rutile GeO2 [No. 136], complex formed by a Si substitutional on Ge and an O vacancy defect, charge +1, spin 1/2, about C2v symmetry, nucleus: Ge with 6 O at 1.88 to 1.93 Å, 3.41 Å from the atom with the most spin
functional: PBEsol on HSE06 geometries
remark: this charge is never the stable one
⁷³Ge quadrupolar coupling constant: 16.1 MHz
local spin population from Voronoi analysis: 0.022 electrons

cubic Y2O3 [Ia-3], Ge on Y's site next to N on O's site, charge -1, spin 1/2, on the Y site with 6 O at a mean 2.28 Å, about C1 symmetry, nucleus: Ge with 1 N at 1.82 Å and 2 O at 1.91 to 1.95 Å, part of the defect and with the most spin
functional: PBEsol on HSE06 geometries
remark: this charge is never the stable one
⁷³Ge quadrupolar coupling constant: 58.9 MHz
local spin population from Voronoi analysis: 0.416 electrons